Task: estimate the r²SCAN+rVV10 result for K₂MgSiS₄ (Fddd).
Answer: largest {hkl} Wulff area fraction 50 %, ECS flatness 1.11, Wadell sphericity of the Wulff polyhedron 0.80 and ΔEf (5 nm particle) -1.310 eV/atom

Q: What does HSE06 give for CaYZnSbO₆ (Pc)?
A: The calculated lowest direct bandgap is 4.68 eV and the bandgap calculated with spin–orbit coupling (SOC) is 4.68 eV.

Q: What does r²SCAN give for Tl₃HgRu₄O₁₄ (R3̄m)?
A: The elastic shear modulus is 82 GPa and the elastic modulus is 211 GPa.

Q: What does r²SCAN+rVV10 give for NH₄Mo₃S₆·NH₃ (P1̄)?
A: The elastic shear modulus is 20 GPa and the elastic modulus is 53 GPa.

Q: What does r²SCAN give for LuCo₄Si₂ (P4₂/mnm)?
A: The crystal density is 8.56 g/cc, the E_hull (compound itself excluded from the hull) is 93 meV per atom, the cohesive energy of the solid is 5.10 eV/atom and the density of states at the Fermi level is 0.72 per eV per atom.

Task: estimate the r²SCAN result for TaMnGa6 (P4/mmm).
Answer: elastic shear modulus 58 GPa and elastic modulus 146 GPa

Q: What does r²SCAN+D4 give for Bi(OH)₂F (P2₁/m)?
A: The calculated lowest direct bandgap is 2.92 eV.

Q: What does G0W0@r²SCAN give for Na₂Ba₃O₄ (P3̄m1)?
A: The calculated Eg (G0W0) is 4.69 eV.

Task: estimate the r²SCAN+rVV10 result for Sc₃SbS₆ (C2/m).
Answer: ⟨γ⟩_Wulff 0.50 J m⁻², largest {hkl} Wulff area fraction 35 %, ECS flatness 1.51, elongation of the equilibrium morphology 1.07, Wadell sphericity of the Wulff polyhedron 0.84 and ΔEf (5 nm particle) -1.592 eV/atom

Q: What does r²SCAN+rVV10 give for PbHg5Cd12Se6S12 (Cm)?
A: The K0 is 56 GPa.

Q: What does r²SCAN give for CoNi₂Si₃ (Cmmm) (remark: the magnetic order is undecided)?
A: The maximum local moment m_max is 0.16 μ_B, the μ_0M_s is 0.05 T, the magnitude of the spin polarization at the Fermi level is 13 % and the FM stabilisation energy against the most favourable competing order is 0.0 meV per magnetic atom.

Task: estimate the r²SCAN+rVV10 result for BaCd₄Al₁₂Se₉S₁₂ (Cmm2).
Answer: E_f -1.11 eV/atom

Task: estimate the r²SCANh result for Mg₁₁BeSnSi₁₁As₂₄ (P1).
Answer: crystal density 3.73 g/cc and E_hull (compound itself excluded from the hull) 14 meV per atom

Q: What does r²SCAN+U give for Fe₈TiO₁₄ (R3)?
A: The maximum local moment m_max is 3.96 μ_B, the μ_0M_s is 0.33 T and the FM stabilisation energy against the most favourable competing order is -210 meV per magnetic atom.

Q: What does r²SCAN give for Ga₃Ti₈N₆ (P6̄m2)?
A: The crystal density is 5.68 g/cc, the E_hull (compound itself excluded from the hull) is 9 meV per atom, the cohesive energy of the solid is 5.94 eV/atom and the density of states at the Fermi level is 0.26 per eV per atom.

Q: What does r²SCAN+rVV10 give for the BaSrSb (101) surface (I4/mmm)?
A: The specific surface energy is 0.62 J m⁻².

Task: estimate the r²SCAN result for Ta5Mo10ZnGe5C12 (P31m).
Answer: crystal density 9.84 g/cc, E_hull (compound itself excluded from the hull) 95 meV per atom, cohesive energy of the solid 6.53 eV/atom and density of states at the Fermi level 0.29 per eV per atom

Task: estimate the HSE06 result for Ra3Ge2Si2Se (Ima2).
Answer: calculated E_gap 1.25 eV

Q: What does r²SCAN give for CaSiP2 (I-42d)?
A: The volume per atom is 21.6 A^3/atom.

Q: What does r²SCAN+rVV10 give for Ba₄N₂Cl (R3̄m)?
A: The K0 is 29 GPa.

Q: What does r²SCAN give for Hf₂WSi₂ (P4/mbm)?
A: The E_f is -0.74 eV/atom.

Task: estimate the r²SCAN+rVV10 result for Lu₂MgHfTe₆ (P3̄1m).
Answer: K0 33 GPa

Q: What does r²SCAN give for YAc2V2N6 (I4/mmm)?
A: The crystal density is 7.95 g/cc, the E_hull (compound itself excluded from the hull) is 35 meV per atom, the cohesive energy of the solid is 5.94 eV/atom and the density of states at the Fermi level is 0.29 per eV per atom.

Task: estimate the r²SCAN result for the Al₂F₇ (011̄2) surface (R3m).
Answer: specific surface energy 0.80 J m⁻²